DFT results

## zinc-blende AlP (F-43m)
PBEsol+D3 results
computed energy gap: 1.49 eV
experiment: band gap 2.45 eV (300 K, indirect)

## AlGa5N4As2 (P3m1), C substitutional on N (site 2 of 4), substitution level 1/12
BLYP+D3 results
remark: doubtful: it includes the strain energy of another functional's geometry
ΔE_sub: 0.92 eV

## AlInGa4As6 (C222)
PBE results
bulk modulus: 60 GPa

## Al3GaIn2N6 (Cm), O substitutional on N (next to 3 Al and 1 In), substitution level 1/18
PBE results
remark: doubtful: it includes the strain energy of another functional's geometry
ΔE_sub: -1.52 eV